| Formula | Symmetry | System | Functional | Remark | Magnetization M [μB per atom] |
|---|---|---|---|---|---|
| PtNi2 | P2/m | - | DFT-PBEsol | - | 0.53 |
| Fe2CoNi | Cmcm, #63 | (001)-oriented surface, 8.1 Å thick layer | DFT-r2SCAN | - | 2.10 |
| CoAl5 | - | (001) film, about 13 Å thick ({111} on the underlying cubic axes), with Fe for the outermost Al | DFT-PBEsol | - | 0.34 |
| CrSi | P6_3/mmc, #194 | - | DFT-PBE | - | 0.94 |
| Co2FeAl | Fm-3m | (110) surface, 8.0 Å film | DFT-PBE | - | 1.18 |
| TiCr3Fe4S8 | P-3m1 | - | DFT (LDA) | not the ground state | 1.18 |
| VO2 | - | slab cut parallel to the (100) plane, ~9 Å thick, outermost O replaced by S | RPBE | - | 0.33 |
| FeCoNi | I4mm | (100) surface, 3.7 Å film | DFT (LDA) | - | 1.78 |
| β-Mn2V2O7 | C2/m | (110) surface, 10.2 Å film | PBE+U | - | 0.91 |
| Co | Fm-3m, #225 | (001)-oriented surface, 5.2 Å thick layer | revPBE | - | 1.77 |
| AgCrSe2 | R3m, #160 | (11-20)-oriented surface, 3.8 Å thick layer | DFT-PBE | - | 0.75 |
| K2RhF6 | P-3m1, #164 | (10-10)-oriented surface, 9.9 Å thick layer | DFT-PBEsol | - | 0.11 |
| Ni2MnGa | I4/mmm, #139 | (100)-oriented surface, 7.5 Å thick layer | DFT-PBEsol | - | 1.04 |
| CoAg | P-6m2, #187 | - | DFT-PBEsol | - | 0.84 |
| K6MnCl8 | Fm-3m, #225 | - | DFT-r2SCAN | - | 0.33 |
| CoFe | Cmmm, #65 | (010)-oriented surface, 11.9 Å thick layer | DFT-PBEsol | - | 2.19 |